Ir3Si2 [P-3m1], +2% biaxial strain in the (0001) plane; vdW-DF3-opt1; atomic volume 14.4 Å3/atom